Calculated properties

crystal & space group & theory & remark & heat of formation [eV per atom] \\
\hline
ordered GaP₀.₂₅As₀.₂₅Sb₀.₅ & Cm & DFT-LDA & doubtful: it includes the strain energy of another functional's geometry & -0.20 \\